DFT results

1. PF₂* dissociation to PF* + F* at the (0001) surface of ruthenium: rev-vdW-DF2 (remark: not checked against measurements) ΔE of reaction with adsorbates at infinite separation -0.20 eV
2. breakdown of CHC(O)CHC already adsorbed on molybdenum (110) into CCHCO* and CH*: RPBE//rev-vdW-DF2 (remark: not checked against measurements) ΔE of reaction with adsorbates at infinite separation -0.67 eV